According to r²SCAN with HSE06 band edges, Li on the Mg site in MgSrBaSi₂O₇ (P2₁, No. 4) (remark: further charges may be stable) has a zero-phonon transition energy for electron capture by the q = 0 defect of 4.40 eV, a Franck-Condon shift d_FC for capture of an electron by a center of charge 0 of 1.60 eV, a mean energy of the phonons coupled to electron capture by a center of charge 0 of 66 meV, a Huang–Rhys factor S (lower bound, electron capture, q = 0) of 24.3, a classical electron capture barrier for charge state 0 of 1.23 eV and an emission peak energy for radiative electron capture in charge state 0 of 2.80 eV.